At the GGA-PBEsol level, monoclinic Mo2WAl3O12 in C2/m, #12 shows a calculated Eg of 0.00 eV.
At the r²SCAN level, cubic Mg2HfO4 in Fd-3m, #227 shows a calculated maximum gap around the Fermi energy of 5.222 eV and a calculated energy of the lowest unoccupied state relative to the highest occupied state of 5.222 eV.
According to HISS, Cd substituting for Al (8-fold site) in NbCo2Al3 in P4/mmm (1 in 12) has an average DOS within approximately ±0.4 eV of the Fermi level of 0.240 states/eV per atom.
At the r2SCAN+SOC level, the tetragonal Ti4CuGa5(110) surface in P4/m, #83 (4.4 Å thin film) shows a work function φ of 3.80 eV.
According to r²SCAN, monoclinic IrNiAg5 in Cm, #8 has a mean bond length at the Ag site for 12-fold coordination of 2.823 Å.
According to HISS, the tetragonal MoPt3Cu2(101) surface in P4/mmm, #123 (10.7 Å thin film) has an average DOS within approximately ±0.2 eV of the Fermi level of 0.384 states/eV per atom.
According to r²SCAN, the monoclinic TaW2Mo8(100) surface in C2/m, #12 (11.2 Å thin film) has a surface energy per unit area of 3.72 J m-2.
According to HSE06+D3, a nanosheet of monoclinic PtSe2Br2 in C2/m, #12 (1L) has a mean distance to the closest neighbouring atom of 2.429 Å, a z_max − z_min of the atomic positions of 4.665 Å, an a of 3.780 Å and a b-axis lattice constant of 4.624 Å.
According to r²SCAN, the triclinic Fe2Sn13(001) surface in P-1, #2 (15.7 Å thin film) has a work function φ of 4.40 eV.
According to GGA-PBEsol, the tetragonal LaNi4Zn2(100) surface in I4/mmm, #139 (9.3 Å thin film) has an average DOS within approximately ±0.2 eV of the Fermi level of 0.745 states/eV per atom.
At the LDA level, the cubic Pt(311) surface in Fm-3m, #225 (7.1 Å thin film) (remark: doubtful: it includes the strain energy of another functional's geometry) shows a surface energy per unit area of 2.40 J m-2. Measurements on Pt (Fm-3m) find a mean surface energy of 2.28 J/m² (solid at melting point).
At the vdW-DF2 level, the rhombohedral LaAuO(11-20) surface in R-3m, #166 (10.1 Å thin film) (remark: doubtful: it includes the strain energy of another functional's geometry) shows a surface energy per unit area of 0.74 J m-2.
At the SG4 level, tetragonal Ti2Rh8Zn3InGa2 in I4/mmm, #139 (remark: doubtful: it includes the strain energy of another functional's geometry) shows a ΔH_mix relative to TiRh4Zn2Ga (P4/mmm) and TiRh4In2Ga (P4/mmm) of 5.206 meV per atom.
According to LDA, orthorhombic SrCu2O3 in Cmmm, #65 has an average DOS within approximately ±0.4 eV of the Fermi level of 0.310 states/eV per atom.
According to HSE06+D3, a nanosheet of monoclinic InSbSe in Cm, #8 (1L) (remark: doubtful) has a valence band maximum below the vacuum level of 5.63 eV.
According to HSE, the monoclinic MgPt2Si2(010) surface in C2/m, #12 (3.4 Å thin film) has a calculated Eg of 0.00 eV.